## L12 Co3Ta in #221
MACE-MPA-0 (machine-learned potential) results
longitudinal speed of sound in a polycrystal: 5.704 km/s
transverse speed of sound in a polycrystal: 3.094 km/s
elastic Debye temperature: 446.5 K